DFT results

Within r2SCAN+rVV10, C14H13AgF6N5P in P-1, triclinic is found to have an electrons per atom (filled shells, N 2p) of 3.4, a band centre from the valence band top (filled shells, N 2p) of -4.30 eV, an electrons per atom (filled shells, H 1s) of 0.7, a band centre from the valence band top (filled shells, H 1s) of -6.14 eV, an electrons per atom (filled shells, F 2p) of 5.6 and a band centre from the valence band top (filled shells, F 2p) of -5.15 eV. Within r2SCAN+rVV10, Tl4YCl7 in C2/m, monoclinic is found to have an electrons per atom (filled shells, Tl 6s) of 1.9, a band centre from the valence band top (filled shells, Tl 6s) of -3.21 eV, an electrons per atom (filled shells, Tl 6p) of 0.8, an electrons per atom (filled shells, Y 4d) of 1.6, an electrons per atom (filled shells, Cl 3p) of 5.4 and a band centre from the valence band top (filled shells, Cl 3p) of -2.06 eV.